Computed values

## V_O–F complex near the SiO2/4H-SiC(11-20) interface, distance from interface 1 into the amorphous SiO2: 0.6 Å
DFT (r2SCAN) results
remark: one site in one model; the same calculation in HSE06 missed its lab check
thermodynamic charge-state transition energy (+1/-1) measured from the valence band top of 4H-SiC: 1.93 eV